Computed values

| compound | case | method | remark | C_Q(¹⁷O) [MHz] |
|---|---|---|---|---|
| amorphous InGaZnO4 | O atom (bonded to 1 In and 3 Zn; 3.42 Å from the defect) at an O vacancy (charge +2; the missing O was bonded to 4 Zn; nearest metals Zn at 2.3 Å, Zn at 2.4 Å, Zn at 2.4 Å, Zn at 3.3 Å and Zn at 3.4 Å) | LAK on r2SCAN geometries | such values missed their lab check; a learned potential made the glass | 3.51 |
| amorphous In-Zn-O with In:Zn = 1:1 | O atom (bonded to 2 In and 2 Zn; to 2 In and 1 Zn without the defect; 3.44 Å from the defect) at an O vacancy with one H 4.2 Å away (charge +1; as H on metal; the missing O was bonded to 3 In and 1 Zn; the metals nearest to the vacant site are In at 2.0 Å, In at 2.3 Å, In at 2.5 Å, Zn at 2.6 Å and Zn at 2.6 Å) | HSE06 on r2SCAN geometries | such values missed their lab check; a learned potential made the glass | -2.34 |
| amorphous In-Zn-O with In:Zn = 2:1 | O atom (bonded to 4 Zn; 3.41 Å from the defect) at an O vacancy (charge 0; the missing O was bonded to 1 In and 3 Zn; nearest metals Zn at 1.9 Å, In at 2.2 Å, Zn at 2.3 Å, Zn at 2.3 Å and In at 3.3 Å) | LAK on r2SCAN geometries | such values missed their lab check; a learned potential made the glass; includes a lasting rearrangement of the glass | -2.21 |
| amorphous InGaZnO_x (In/Ga/Zn molar ratio 2/1/3) | O atom (bonded to 2 Ga and 2 Zn; 3.49 Å from the defect) at interstitial H (charge -1; as a hydroxyl; nearest metals Zn at 2.5 Å, Zn at 2.6 Å, Zn at 2.6 Å, Ga at 2.7 Å and In at 2.7 Å) | LAK on r2SCAN geometries | such values missed their lab check; a learned potential made the glass; it may ionize in a larger cell; metals trap two of the electrons, and in HSE06 such forms are almost never as stable as charge +1 | -1.22 |